DFT results

formula; space group; system; method; result
Au3La; No. 123; -; GGA-PBE; "elastic stiffness constant C13 69.45 GPa; elastic stiffness constant C33 94.35 GPa; elastic stiffness constant C44 11.73 GPa; polycrystalline Poisson's ratio ν (Hill average) 0.425; longitudinal wave speed cL in a polycrystal 2.683 km s⁻¹; transverse elastic wave velocity in the polycrystal 0.969 km s⁻¹"
ordered GaSe0.75S0.25; -; 2D form, biaxial strain ε∥ = -1%; SCAN; calculated energy band gap 2.76 eV